First-principles data

initially bare rutile TiO2(110), after replacing 5.2 O per nm² by S, 1.15 nm² slab cell by r2SCAN+rVV10 (remark: from a provisional projection; sensitive to the slab's thickness) => mean S-Ti ICOHP (added S bonded to 3 Ti) -3.17 eV, mean S-Ti bond order ICOBI (added S bonded to 3 Ti) 0.66